First-principles data

Formula	Space group	Theory	Calculated band gap [eV]
Ca₄Mn₂O₇	Cmce, No. 64	HSE06 hybrid DFT	3.71